Computed values

GeSi7 [Pmm2], +2% uniaxial strain along [001] by M06-2X → calculated smallest direct gap 3.346 eV
MgIn4As4Se [R3m] by evGW0@r2SCAN → calculated smallest direct gap 0.632 eV